Computed values

Interstitial N (Nᵢ) in monoclinic ZrO₂ (charge 0, spin 1/2, about C1 symmetry, nucleus: Zr with 7 O at 2.05 to 2.35 Å and 1 N at 2.74 Å, 2.74 Å from the atom with the most spin) was studied in HSE06 hybrid DFT (remark: this charge is never the stable one; the isotropic part is numerically unsure by about 3 MHz; the isotropic part lacks core polarization), where its A(⁹¹Zr) principal value (smallest in magnitude) equals 5.34 MHz, its ⁹¹Zr hyperfine interaction tensor eigenvalue of second-largest magnitude equals 6.83 MHz and its ⁹¹Zr principal hyperfine coupling constant of largest magnitude equals 7.92 MHz.